{"compound": "reaction RuCp(CO)* → Ru(CO)* + (Cp)* on Ru(10-15)", "method": "rev-vdW-DF2", "r(Ru···C) of the scissile bond in the transition structure [Å]": 2.34, "absolute value of the transition-state imaginary frequency, frozen slab [cm⁻¹]": 71, "Bader charge on the adsorbate in the transition state (net) [e]": -0.72, "ZPE correction to the forward barrier [eV]": -0.12}
{"compound": "4-atom Rh cluster on TiN(111) capped by 1 ML NH occupying the N sites of the following layer", "system": "no reaction with the surface", "method": "r2SCAN+rVV10", "remark": "this method missed its lab check; rests on an intact structure that is metastable against reacting with the surface; an idealized termination; the flat form isn't level", "energy of the heaped or upright form less the flat-lying form [eV]": -1.69}
{"compound": "amorphous SiO2 with 4.1 OH per nm²", "system": "surface O atom (bonded to H and Si, and to Mo of the adsorbate; donating an H bond to O; level with the adsorbate-free surface's top heavy atom) beside intact adsorbed MoOCl4, coverage 0.69 per nm²", "method": "r2SCAN+rVV10", "remark": "one small patch, and a learned potential made the glass; the surface is metastable, as it has a lower form", "d(O–H) [Å]": 1.00, "d(O–Si) [Å]": 1.63, "O–Mo(ads) bond length [Å]": 2.42, "H···acceptor distance of the hydrogen bond donated to O [Å]": 1.57}
{"compound": "amorphous Al3O3N", "system": "one H2O molecule, at one cell's lowest site, centred 2.11 Å from the nearest atom of the undisturbed glass, closest contact H to O 1.58 Å", "method": "r2SCAN on r2SCAN+rVV10 geometries", "remark": "not checked against measurements; a learned potential made the glass; for the intact gas, which may also react with the glass", "insertion energy (from the gas phase, negative when bound) [eV]": 0.04}
{"compound": "bare Mo(110)", "system": "full inhibitor layer of imidazole (bound by imidazole → C3H3N2* + ½ H2), 1.54 nm² cell, 5.9 molecules per nm²", "method": "r2SCAN+rVV10", "mean surface-adsorbate C-Mo bond length [Å]": 2.32, "mean surface-adsorbate N-Mo bond length [Å]": 2.27, "average Bader charge on each molecule's largest adsorbed fragment [e]": -0.87, "change in cell dipole moment relative to the uninhibited surface, positive with the positive end outward [e Å]": 2.74}
{"compound": "germanium (100)-(2×1) surface with one OH group and one hydrogen atom per dimer and the groups lined up on one side of the row", "system": "band of the O-H stretch of OH bonded to Ge (4 modes per cell) at the reacting site before the step O-H* + HfCl4 → O-HfCl3* + HCl, lateral cell size 1.3 nm²", "method": "PBEsol", "intensity-weighted harmonic frequency ΣI_iω_i/ΣI_i [cm⁻¹]": 3653}
{"compound": "gaseous c-C4F8", "system": "name: octafluorocyclobutane", "method": "ωB97M-V//ωB97X-D3(BJ)", "fluorine 2p content of the orbital vacated by vertical electron removal [%]": 53, "carbon 2p content of the orbital vacated by vertical electron removal [%]": 39, "share of the vertical-ionization hole orbital not accounted for by the isolated atoms' occupied shells [%]": 7, "r_rms (ionized orbital, vertical ionization) [Å]": 1.9}
{"compound": "gaseous VOCl", "system": "name: chlorooxovanadium", "method": "binary-encounter-Bethe (BEB) theory on Hartree-Fock orbitals with an ωB97M-V threshold", "remark": "not checked against measurements; Hartree-Fock's electronic state may differ from DFT's", "Maxwell-averaged electron ionisation rate coefficient ⟨σv⟩ at Te = 2 eV [m³/s]": 1.6e-16, "Maxwell-averaged electron ionisation rate coefficient ⟨σv⟩ at Te = 3 eV [m³/s]": 1.4e-15, "Maxwell-averaged electron ionisation rate coefficient ⟨σv⟩ at Te = 5 eV [m³/s]": 9.9e-15, "Maxwell-averaged electron ionisation rate coefficient ⟨σv⟩ at Te = 10 eV [m³/s]": 5.2e-14}
{"compound": "bare (100)-oriented silicon surface with asymmetric dimers in a primitive (2×2) pattern", "system": "F atom (bonded to Ta; F-Ta 1.83 Å) of intact adsorbed TaF5, coverage = 0.85/nm2", "method": "HSE06 ΔSCF on r2SCAN+rVV10 geometries", "remark": "its lab check passed, but had no case like this; partly dissociated, with a bond stretched by over 18%; less sure, as electrons probably drifted into a level that the hole pulls down", "F 1s binding energy (referenced to the vacuum level of the adsorbate-free surface, calibrated to one measured line) [eV]": 691.51}
{"compound": "B-Ta2O5", "space_group": "C2/c", "system": "interstitial Cu, with the pure elements as reservoirs", "method": "rev-vdW-DF2 with HSE06 band edges", "remark": "a lower state may be missing; not checked against measurements", "defect formation enthalpy with the Fermi energy at midgap [eV]": 0.41, "energetically most favorable charge state, Fermi level halfway between VBM and CBM [e]": 1}
{"compound": "Si substituting for Co at the Σ9 (221)[1-10] symmetric tilt grain boundary in fluorite CoSi2", "system": "areal solute density 0.79 atoms/nm²", "method": "r2SCAN", "minimum Si–Co separation [Å]": 2.36, "closest Si-Si approach [Å]": 2.36, "Bader partial charge on the Si solute [e]": -0.24, "change in grain boundary normal expansion with respect to the clean boundary [Å]": 0.03}
{"compound": "gaseous WSCl3", "system": "name: trichlorosulfidotungsten", "method": "ωB97M-V//ωB97X-D3(BJ)", "W 5d contribution to the orbital occupied by the extra electron at the optimized anion geometry [%]": 64, "Cl 3p contribution to the orbital occupied by the extra electron at the optimized anion geometry [%]": 19, "S 3p contribution to the orbital occupied by the extra electron at the optimized anion geometry [%]": 12, "residual weight of the relaxed anion's extra-electron orbital after projecting out the occupied free-atom shells [%]": 4, "rms radius of the added electron's orbital at the anion equilibrium geometry [Å]": 1.8}
{"compound": "halite-type Ga0.75Sc0.25N with boron replacing 2.08% of the host cations", "system": "relaxed lattice parameters and positions (zero stress), one Ga35Sc12BN48 SQS, no configurational averaging", "method": "HSE06 on r2SCAN+rVV10 geometries", "remark": "this method missed its lab check", "calculated bandgap (counting any defect levels) [eV]": 2.81}
{"compound": "PI2⁺ + O + 2e⁻ channel in electron ionization of gaseous POI2", "method": "ωB97M-V//ωB97X-D3(BJ)", "remark": "not checked against measurements", "thermochemical reaction threshold ΔE(0 K) [eV]": 12.97}
{"compound": "amorphous indium gallium zinc oxide with an atomic ratio of In:Ga:Zn = 2:3:1", "system": "O atom (neighbours Ga at 1.87 Å (which has 4 O), In at 2.15 Å (5 O), In at 2.18 Å (6 O); 2.6 Å from the defect) at an O vacancy (charge +2; the missing O was bonded to 1 In and 2 Ga; nearest metals Ga at 2.2 Å, In at 2.3 Å, Ga at 2.4 Å, Ga at 3.4 Å and Zn at 3.5 Å)", "method": "r2SCAN ΔSCF", "remark": "not checked against measurements; a learned potential made the glass; without the cell's charged background, about 0.2 eV higher per unit of positive charge", "ΔBE(O 1s) relative to the O mean in the defect-free film [eV]": 0.03}
{"compound": "a 4-atom Ti cluster on bare cubic TaN(100), distorted", "system": "lowest flat-lying form", "method": "PBEsol", "remark": "a soft, vacancy-free slab, unlike the real crystal", "shortest intracluster Ti–Ti distance [Å]": 2.61, "shortest distance to a surface N atom [Å]": 1.93, "Bader charge transfer from the cluster to the support (positive when the cluster loses electrons) [e]": 2.11, "cluster-projected net spin moment, Hirshfeld scheme [Bohr magnetons]": 0.0, "E_adh (vs. isolated cluster at its as-adsorbed geometry, positive if bound) [eV]": 12.91}